Computed values

HSE06 hybrid DFT gives Br substituting for Sb (BrSb) in ordered AlSb₀.₇₅As₀.₂₅ (P4̄3m, no. 215) (ordered phase of the alloy) (remark: spin-orbit coupling matters here, and is left out) a (2+/0) CTL above the VBM of 0.90 eV and a (2+/0) CTL below the CBM of 0.52 eV.
HSE06 hybrid DFT predicts that C substituting for As next to an As monovacancy (CAs–VAs) in ZB GaAs (charge +1, spin 1/2, about Cs symmetry, nucleus: As with 4 Ga at 2.44 to 2.47 Å, 2.44 Å from the atom with the most spin) (remark: this charge is never the stable one) has a ⁷⁵As NQCC of 26.9 MHz, a quadrupole asymmetry parameter of 0.14, a local spin population from Voronoi analysis of 0.043 electrons, a s-orbital spin population in the atom's PAW sphere of 0.001 electrons, a p contribution to the site's PAW-sphere spin magnetisation of 0.018 electrons and a d-orbital spin population in the atom's PAW sphere of 0.001 electrons.
TASK predicts that an As vacancy near the interface of pseudomorphic In0.5Ga0.5P on GaAs(001) (2.1 Å into the GaAs from interface 1, at a site bonded to 4 Ga) (remark: one site in one model; a metastable level in HSE06; the defect moves or rebonds away from this site; includes a wider rearrangement of the stack; not converged with the cell's size; the same calculation in HSE06 missed its lab check) has a thermodynamic charge-state transition energy (-2/-3) from the valence band top of GaAs of 0.55 eV.
HSE06 on r2SCAN geometries predicts that an O atom (bonded to 3 Ga; 3.15 Å from the defect) (the lower in coupling of 2 such) at an O vacancy holding two H (charge +2; as one H on metal and a hydroxyl; the missing O was bonded to 3 Ga; nearest metals Ga at 1.7 Å, Ga at 2.1 Å, Ga at 2.9 Å, Ga at 3.3 Å and Ga at 3.4 Å) in amorphous Ga₂O₃ (remark: such values missed their lab check; a learned potential made the glass) has a ¹⁷O quadrupole coupling C_Q (eQV_zz/h) of 4.80 MHz.
r2SCAN+rVV10//rev-vdW-DF2 gives the reaction SiH2SiH2* → 2 SiH2* on Ni-terminated δ-Ni2Si(100) (axes b < a < c) precovered with 13.4 Si per nm² (surface cell area 1.05 nm²) (remark: not checked against measurements; the surface itself rearranges) a ΔEr (each adsorbed species calculated separately) of -0.15 eV.
r2SCAN+rVV10 gives the ligand transfer F* + BBr3 → Br* + BFBr2, which hands Br to a top Ga atom (originally bonded to 5 F) on 5-coordinated surface site of GaF₃ (011̄2) (2.01 nm² surface cell) (remark: the saddle may be that of another motion) a Br-Ga separation at the saddle point (bond formed in the reaction) of 2.33 Å, a B-F separation at the saddle point (bond formed in the reaction) of 1.37 Å, a B-Br separation at the saddle point (bond broken in the reaction) of 3.11 Å, a F-Ga separation at the saddle point (bond broken in the reaction) of 2.08 Å and a lower bound on the barrier's imaginary frequency along the reaction coordinate at the transition state of 18 cm^-1.
RPBE ΔSCF on r2SCAN+rVV10 geometries gives a C atom (in C5H5; bonded to H and 2 C, and to Cu of the surface; one of 4 alike) of reacted MgCp2 (split into C5H5Mg (on Cu) and C5H5 (on Cu)) on bare Cu(100) slab (at a coverage of 0.99/nm²) (remark: its lab check passed, but had no case like this; other products may be lower) an EB(C 1s) (EF = 0, calibrated to one experimental line) of 284.14 eV.
TASK on r2SCAN geometries gives Cu-doped ZnTe (F-43m, 5.6×10²⁰ cm⁻³, 3.12% of Zn sites substituted) (non-SOC calculation, ordered array of charge-neutral dopants, undoped r2SCAN+rVV10 cell parameters) (remark: the same calculation in HSE06 missed its lab check) a shift of the absorption edge to higher energy of 0.094 eV.
r2SCAN meta-GGA predicts that vacancy-assisted Os migration in Nb₄N₃ (I4/mmm, no. 139) (on the Nb sublattice, in a pair with one Nb vacancy) (remark: not checked against measurements; activation energies built on it missed their lab check) has a migration energy in the (001) plane of 3.30 eV, an Em (3D), upper bound of 4.06 eV and a maximum saddle-point energy of the dopant-moving jumps, with the lowest dopant–vacancy pair as zero of 3.00 eV.
PBEsol on HSE06 geometries gives W on In's site with added H (charge +4; 4.5 Å into the amorphous In3GaZn2O8 from the interface; nearest its centre are O at 1.3 Å, W at 1.5 Å and H at 1.5 Å) in a stack of HfO₂ on In₃GaZn₂O₈ (both amorphous) (remark: atoms' shifts narrowly missed their lab check; one small model of the interface; includes a wider rearrangement of the stack) a defect-induced initial-state ΔEB(Zn 2p) for one atom at a distance of 3.8 Å from the defect center of 0.75 eV, a defect-induced initial-state ΔEB(In 3d) for one atom at a distance of 4.0 Å from the defect center of 0.50 eV, a defect-induced initial-state ΔEB(O 1s) for one atom at a distance of 4.3 Å from the defect center of 0.63 eV, a defect-induced initial-state ΔEB(Ga 2p) for one atom at a distance of 4.5 Å from the defect center of 0.47 eV and a defect-induced initial-state ΔEB(O 1s) for one atom at a distance of 4.5 Å from the defect center of 0.61 eV.
r2SCAN+rVV10 predicts that the reaction Si-CH3 + CH3OH → Si-OCH3 + CH4 of one molecule with one Si-CH3 bond in porous organosilicate glass (SiCOH) with two methyl groups to three Si (modelled as Si27C18O45H54) (at one 1.84 Å bond picked for a low transition state, with the attacked Si bonded to 3 O and 1 C, and the leaving C to 3 H and 1 Si at angles of 111°, 111° and 112° to the bond) (remark: this method missed its lab check on reaction energies; the glass is a bond-switching model) has a reaction energy E_rxn (w.r.t. the isolated molecule and bare glass, by-product outgassed, negative if downhill) of -1.28 eV.
r2SCAN meta-GGA gives cleavage on the (110) plane of LiF (Fm-3m) (cut between atomic planes 1.41 Å apart, with Li and F outermost on both sides) a rigid decohesion energy at an opening of 0.55 Å of 0.605 J/m2.
optB88-vdW//rev-vdW-DF2 gives Mo(CH₂CHCHCH₂)₂* dissociation to Mo(CH₂CHCHCH₂)(CH₂CHCCH₂)* + H* at the (110) surface of molybdenum (remark: the same calculation in rev-vdW-DF2 missed its lab check) an activation barrier relative to the adsorbed reactant of 0.63 eV.
RPBE on rescaled r2SCAN geometries predicts that F at a vacancy trap on the Hf sublattice of HfC (Fm3̄m, no. 225) (F in a Hf vacancy surrounded by 5 Hf and 1 C, C host atoms displaced from ideal sites, vacancy creation included, F supplied from F₂ gas, removed Hf to pure Hf) (remark: not checked against measurements) has a solution energy E_sol excluding zero-point energy of 3.67 eV and a ZPE-corrected solution energy (ZPE from r2SCAN) of 3.69 eV.
r2SCAN+rVV10 on rescaled r2SCAN geometries gives interstitial Cl (Clᵢ) in HfN (Fm3̄m, no. 225) (kick-out geometry (lowest energy), Cl in the N site with the ejected N nearby, neighbours of Cl: 4 N, 6 Hf, host N moved off lattice positions, Cl source HCl, by-product H₂) (remark: not checked against measurements; the small cell strains the interstitial, raising its energy) a solution energy E_sol excluding zero-point energy of 8.25 eV and a ZPE-corrected solution energy (ZPE from r2SCAN) of 8.27 eV.
HSE06 on r2SCAN+rVV10 geometries predicts that B3-type AlN with cation-site occupancies of 4.17% In and 4.17% Lu (unstressed, disorder represented by a single Al₄₄In₂Lu₂N₄₈ quasirandom cell) (remark: not checked against measurements) has a highest occupied level relative to that of the wurtzite phase, aligned at the anions of 0.04 eV and a ΔCBM vs. wurtzite, anion alignment of -0.69 eV.
ωB97M-V//ωB97X-D3(BJ) gives the reactant complex of the gas-phase protolysis Ni(tmeda)Cl2 + H2O2 → Ni(tmeda)(OOH)Cl + HCl (triplet; tmeda: tetramethylethylenediamine) (remark: not checked against measurements) a H_rel (298 K, separated reactants as zero) of -72.4 kJ mol⁻¹.
HSE06 on r2SCAN geometries gives an O atom (bonded to 3 In and 1 Zn; to 3 In without the defect; 3.51 Å from the defect) at interstitial H (charge +1; as a hydroxyl; nearest metals Zn at 2.3 Å, In at 2.5 Å, In at 2.6 Å, In at 2.8 Å and In at 2.9 Å) in a-In-Zn-O (cation ratio In:Zn = 1:2) (remark: such values missed their lab check; a learned potential made the glass) a ¹⁷O quadrupole coupling C_Q (eQV_zz/h) of 3.88 MHz.
r2SCAN meta-GGA gives interstitial H at the perfect 60° dislocation in C (Fd-3m) (Burgers vector 1/2⟨110⟩, line along ⟨110⟩, glide plane (111), core structure: glide set, with a 5/7 ring and its core atoms paired along the line, one defect per 10.1 Å of line) (remark: this method missed its lab check in Si) a defect–dislocation binding energy for q = 0, positive for attraction of 4.09 eV, a defect–dislocation binding energy for q = +1, positive for attraction of 3.30 eV and a defect–dislocation binding energy for q = -1, positive for attraction of 5.01 eV.
PBEsol on HSE06 geometries gives Ti substituting for Hf next to an O monovacancy (TiHf–VO) in ferroelectric orthorhombic HfO₂ (charge -2, spin 1, on the O site with 4 Hf at a mean 2.18 Å, about C1 symmetry, nucleus: O with 2 Hf at 2.04 Å and 1 Ti at 2.19 Å, 2.19 Å from the atom with the most spin) (remark: the electron may be partly the host's own; the sign means little, as η is near 1) a ¹⁷O quadrupolar coupling constant CQ of -1.18 MHz.
DD-r2SCAN predicts that interstitial Ga in zinc-blende GaP (F-43m) (net spin 1 μB at charge 0 and 0 μB at charge -1) (remark: one charge is never the lowest (negative U); the carrier changes its orbital on the way; from an extrapolated curve; such barriers missed their lab check, and real ones can be far lower) has a classical electron-capture energy barrier from the crossing of the configuration-coordinate curves, initial charge 0 of 0.10 eV.
rev-vdW-DF2 predicts that CH₃CH₂CH₂C/Ni₂Al₃(101̄1) (Al-terminated) has a q_ads (Bader) of -2.27 e, an adsorbate-induced work function change, one adsorbate per 1.21 nm² of -0.19 eV and a top harmonic vibrational frequency of the adsorbed species of 3010 cm^-1.
r2SCAN meta-GGA gives an unsaturated Ga bond with As_2O back-bonds near the interface of Al₂O₃ on cation-terminated In₀.₅Ga₀.₅As(001) (0.5 Å into the In0.5Ga0.5As from interface 2, the lower cation-terminated (001) face of In0.5Ga0.5As against Al2O3, total charge 0, reaction: Ga-H + NH3 → Ga-NH2 + H2) (remark: one path at one site in one model; not checked against measurements) an IS energy vs. isolated neutral passivated site + NH₃(g) of -0.30 eV, a transition-state energy relative to the isolated neutral passivated site and gas-phase NH₃ of 1.12 eV and an energy of the final configuration relative to an isolated uncharged passivated centre and one NH₃ molecule in vacuum of -0.08 eV.
rev-vdW-DF2 gives the reaction TiBr4* → TiBr3* + Br* on Al-terminated γ-TiAl(110) precovered with 6.6 C2H5 per nm² (1.37 nm² cell) (remark: the barrier may be too high, as the path starts above the reactants' lowest state; the surface itself rearranges; the layer rearranges into a higher form than its reference, and a lower one may exist; may include a further rebuilding of the surface) a Ti-Br separation at the saddle point for the dissociating bond of 3.09 Å, a transition-state imaginary-mode wavenumber with immobile slab atoms, sign dropped of 88 cm^-1, a net charge on the adsorbate at the saddle point (Bader partitioning) of -0.57 e and a zero-point vibrational energy correction to the forward reaction barrier of -0.02 eV.
LAK on r2SCAN geometries predicts that an O atom (bonded to 2 In and 2 Zn; 3.05 Å from the defect) (the lower in coupling of 2 such) at an O vacancy holding one H (charge -1; as H on metal; the missing O was bonded to 1 In, 1 Ga and 2 Zn; nearest metals Ga at 1.9 Å, Zn at 2.1 Å, In at 2.4 Å, Zn at 2.6 Å and In at 3.3 Å) in In-Ga-Zn oxide (amorphous, 1:1:4 metal atomic ratio) (remark: such values missed their lab check; a learned potential made the glass; it may ionize in a larger cell; metals trap two of the electrons, and in HSE06 such forms are almost never as stable as charge +1) has a ¹⁷O quadrupole coupling C_Q (eQV_zz/h) of 1.76 MHz.
r2SCAN on r2SCAN+rVV10 geometries predicts that intact adsorbed MeSH on distorted, bare (100) slab of cubic TaN (at a coverage of 0.65/nm²) (remark: the thin slab distorts; the surface is metastable, as it has a lower form) has a Φ (with adsorbate) of 2.90 eV.
r2SCAN on HSE06 geometries predicts that C substituting for O (CO) in rutile SnO₂ (P4₂/mnm, no. 136) (charge +3, spin 1/2, about C1 symmetry, nucleus: O with 3 Sn at 2.04 to 2.06 Å, 2.67 Å from the atom with the most spin) (remark: this charge is never the stable one; a lower, rearranged state exists; in a test radical the isotropic part was over 25% off the all-electron value) has a ¹⁷O isotropic hyperfine coupling constant of -22.7 MHz and an axial component of the ¹⁷O hyperfine tensor, (A∥ − A_iso)/2 of -9.01 MHz.
LAK on r2SCAN geometries predicts that an O atom (bonded to 2 Ga and 1 Zn; 2.99 Å from the defect) at an O vacancy (charge +2; the missing O was bonded to 2 Ga and 1 Zn; nearest metals Zn at 2.3 Å, Ga at 2.9 Å, Ga at 2.9 Å, Zn at 3.0 Å and Zn at 3.2 Å) in a-Ga-Zn-O (cation ratio Ga:Zn = 1:5) (remark: such values missed their lab check; a learned potential made the glass; includes a lasting rearrangement of the glass) has a ¹⁷O quadrupole coupling C_Q (eQV_zz/h) of 4.61 MHz.
rev-vdW-DF2//r2SCAN+rVV10 gives the reaction Al(CH3CN)* + 3 F* → AlF3(CH3CN)(g) at the added Al atom (originally bonded to 5 F) on α-AlF₃(011̄2) with a single AlF₃ ad-unit (1.92 nm² surface cell) (remark: not checked against measurements; a state may be metastable) an energy to desorb the etch product of 2.34 eV.
r2SCAN+rVV10 predicts that SiH₃ on clean monoclinic ZrO₂(1̄11) (associative (non-dissociative) adsorption at 0.75 nm⁻²) has a surface deformation energy of 1.26 eV, an adsorbate deformation energy of 0.02 eV, an interaction energy between the deformed adsorbate and the deformed surface of -3.03 eV, a change in nonlocal dispersion energy on adsorption of -0.20 eV, a change in zero-point energy upon adsorption of 0.15 eV and a top harmonic vibrational wavenumber of the adsorbate of 2214 cm^-1.
r2SCAN meta-GGA predicts that an O atom (bonded to 2 Ga and 1 Zn; 2.88 Å from the defect) at an O vacancy (charge 0; the missing O was bonded to 3 Ga; nearest metals Ga at 1.5 Å, Ga at 1.7 Å, Ga at 2.9 Å, Ga at 3.0 Å and Zn at 3.5 Å) in a-Ga-Zn-O (cation ratio Ga:Zn = 5:1) (remark: not checked against measurements; a learned potential made the glass; with the core hole its sign may differ) has an initial-state chemical shift of the O 1s binding energy from its mean in the defect-free film of -0.39 eV and an initial-state O 1s core-level binding energy shift relative to the same atom in the defect-free structure of 0.19 eV.
HSE06 ΔSCF on r2SCAN+rVV10 geometries predicts that an N atom (in C16H41HfN4; bonded to 2 C and Hf; N-C 1.45 to 1.46 Å, N-Hf 2.03 Å; one of 2 alike) of reacted Hf(NEt2)4 (turned into C16H41HfN4 (with H from the slab, on O)) on α-cristobalite SiO₂(101) slab with single (Q3) silanols at a coverage of 4.9 nm⁻² (at a coverage of 0.61/nm²) (remark: not checked against measurements; other products may be lower) has a N 1s binding-energy shift relative to gas-phase Hf(NEt2)4 (N bonded to 2 C and Hf) of -0.19 eV.